Computed values

hydroxylated α-cristobalite SiO2(101) (single silanols, 4.9 OH/nm²), band of the Si-O stretch of O bonded to Mg and Si (one mode per cell) at the reacting site after the step Mg-O-H* + HfCl4 → Mg-O-HfCl3* + HCl (earlier: MgCp2 binds at O-H and loses Cp as CpH, then H2O replaces the grafted group's Cp with OH, releasing CpH), cell area 1.6 nm² / r²SCAN+rVV10 (remark: the product may have lower forms) / avg. bond length (stretching bonds): 1.571 Å / k_∥ (Cartesian, interatomic, along the bond): 36.6 eV/Å²
Si(100)-(2×1), with one H on each dimer atom, band of the C-O stretch of O bonded to C and Ir (mixed with the C-C stretch of CH bonded to two C; the higher in wavenumber of 2 such; 2 modes per cell) at the reacting site after the step Si-H* + Ir(acac)3 → Si-Ir(acac)2* + Hacac, 1.2 nm² cell / DFT (PBEsol) (remark: the product may have lower forms) / avg. bond length (stretching bonds): 1.287 Å